Simulation summary

## polar tetragonal (P4mm) PbTiO₃(001) slab between the (001) faces of two short-circuited platinum electrodes, 17 cation planes thick, ending in TiO2, fcc Pt strained to fit the film, abrupt single-domain model, with Sn in place of all the outermost cations at its top interface, polarized toward the top interface
r2SCAN+rVV10 results
remark: not checked against measurements; carriers spilled into the film in r2SCAN+rVV10, so barriers and fields reflect a pinned band edge, not the interface
internal electric field along the film normal (positive along the polarization): 3.6 MV/cm

## gaseous WCl5(OH), name: pentachloro(hydroxo)tungsten
r2SCAN-D4//ωB97X-D3(BJ) results
remark: not checked against measurements; an electronic state is unsure
first vertical ionization energy: 10.31 eV

## wurtzite GaN with Zn on 12.5% of the cation sites and Mo on 4.17% of the cation sites, stress-free, one quasi-random Ga40Zn6Mo2N48 cell
r2SCAN+rVV10 results
average AIM (Bader) charge of Ga: 1.66 e
average AIM (Bader) charge of Zn: 1.12 e
average AIM (Bader) charge of Mo: 2.25 e
average AIM (Bader) charge of N: -1.62 e

## the gas-phase dissociative ionization e⁻ + GaCl2 → GaCl⁺ + Cl + 2 e⁻
r2SCAN-D4//ωB97X-D3(BJ) results
remark: not checked against measurements
reaction threshold energy from thermochemistry at 0 K: 12.07 eV

## reaction Rh(cod)(Cp)* → Rh(cod)* + (Cp)* on Rh(111) precovered with 3.8 NH per nm², 1.57 nm² cell, cod: 1,5-cyclooctadiene
harmonic transition-state theory on optB88-vdW//rev-vdW-DF2 results
remark: the same calculation in rev-vdW-DF2 missed its lab check on clean surfaces' barriers; any barrier to entering the layer is left out; only an estimate, as no saddle converged; may be too fast, as any rise to the separated fragments isn't counted
common logarithm of the reaction probability per surface collision from the gas phase at 300 °C, layer blocking not included: -3.3

## bare Al(110) following hydrogen adsorption, 6.7 × 10¹⁴ cm⁻² H added, 0.90 nm² surface cell
r2SCAN+rVV10 results
remark: a rebuilt layer, which a real surface needn't reach
mean Bader charge of added H bonded to 2 Al: -0.85 e
mean H-Al bond length for added hydrogen bonded to 2 Al: 1.746 Å

## parallel bilayer of MgCl2 on H-MoTe2 in AbA BcA stacking, stacking written from the bottom layer up, anion sites capitalized, lattice mismatch fully accommodated by strain
rev-vdW-DF2 results
remark: not checked against measurements
out-of-plane potential difference (top minus bottom, in vacuum): 178.3 mV
rigid-layer shear (C) mode frequency: 16.8 cm⁻¹
layer-breathing mode (LBM) frequency for rigid layers: 34.5 cm⁻¹

## gaseous PbBr, name: lead monobromide
CCSD(T)//ωB97X-D3(BJ) results
remark: not checked against measurements
first vertical ionization energy: 7.35 eV
ionization energy (adiabatic): 7.30 eV
electron affinity (vertical): 1.14 eV
adiabatic electron affinity (EA_a): 1.31 eV
anion vertical detachment energy: 1.36 eV

## reaction Co(iPr-amd)* → Co* + iPr-amd* on Al/Co-terminated CoAl(110), iPr-amd: N,N'-diisopropylacetamidinate
r2SCAN+rVV10//rev-vdW-DF2 results
remark: this method puts whole depositions too far uphill; the energy of spin polarization is rev-vdW-DF2's; the program warned about an electronic state; the slab's lower magnetic state isn't used
reaction energy for separately adsorbed reactants and products: 0.14 eV

## AlN (P63mc), recoiling N atom, wurtzite structure, bonded to 4 Al, 192-atom cell at 0 K, kicked along [-0.37 1 -0.63 0.32], 20° from pointing at a bonded neighbour, on a line that passes 0.7 Å from the Al atom 1.8 Å ahead, one trajectory after a recoil of 39.1 eV
r2SCAN molecular dynamics results
kinetic energy of the primary knock-on atom at 292.74 fs: 0.03 eV

## hydroxylated α-Al₂O₃ (0001) facet with bridge-bonded OH at a surface concentration of 15.3/nm², Cl atom (in Cl3MoO; bonded to Mo; accepting an H bond from O; one of 3 alike) of the adsorbed product of the step O-H* + MoOCl4 → O-MoOCl3* + HCl, coverage = 0.73/nm2
r2SCAN ΔSCF on r2SCAN+rVV10 geometries results
remark: its lab check passed, but had no case like this; the product may have lower forms
Cl 2p3/2 XPS binding energy referred to the vacuum level of the surface before adsorption and calibrated to a single measured peak: 202.06 eV

## a-SiBCN (8 at.% H, Si₂₈B₂₄N₅₄C₈H₁₀ supercell), one Ar atom
rev-vdW-DF2 on r2SCAN+rVV10 geometries results
remark: not checked against measurements; the glass is a bond-switching model
energy barrier for permeation from the gas phase to the highest saddle point on the most favourable path through the glass, median across 5 simulation cells: 1.64 eV